At the GGA-PBE level, the (001) tetragonal CaWO$_4$ surface (film 11.5 angstroms in thickness) shows a CBM depth below vacuum of 3.6 eV.
According to r²SCAN, an isolated sheet of GaSe has a CBM depth below vacuum of 3.4 eV.
According to LDA, an isolated sheet of As$_3$Sb$_3$Se$_4$Te$_5$ (remark: doubtful) has a CBM depth below vacuum of 4.5 eV.
According to GGA-PBEsol, the (100) surface of GaAlP2 in P-4m2 (13.6 Å film) has a CBM depth below vacuum of 4.5 eV.
At the GGA-PBE level, the (100) GeSi$_2$ surface in No. 12 (d$_{slab}$ = 17.7 Å, hydrogen termination) shows a CBM depth below vacuum of 3.7 eV.
At the rVV10 level, an isolated sheet of ordered W$_{0.5}$Mo$_{0.5}$O$_3$ in No. 26 (layer count 2) (remark: doubtful) shows a CBM depth below vacuum of 8.1 eV.
According to GGA-PBE, the (11-20) surface of In2AlSbAs2 in P3m1 (4.4 Å film) has a CBM depth below vacuum of 3.7 eV.
According to LDA, the (11$\bar{2}$0) SnSi$_2$Ge$_3$ surface in No. 156 (d$_{slab}$ = 8.0 Å, hydrogen termination) has a CBM depth below vacuum of 3.5 eV.
At the r2SCAN+D4 level, an isolated sheet of rhombohedral Sb$_2$Te$_3$ in No. 166 (layer number N = 1) shows a CBM depth below vacuum of 4.2 eV.
At the HSE03 level, the (010) SnGe$_2$Te$_3$ surface in No. 8 (film 4.2 angstroms in thickness) shows a CBM depth below vacuum of 3.7 eV.
According to LDA, the (11$\bar{2}$0) HfZr$_2$S$_6$ surface in No. 164 (film 9.4 angstroms in thickness) has a CBM depth below vacuum of 5.1 eV.
In experiments on ZnTe (F-43m), the electron affinity is 3.5 eV (approximate value). According to GGA-PBE, the (110) cubic ZnTe surface (film 10.9 angstroms in thickness) has a CBM depth below vacuum of 3.6 eV.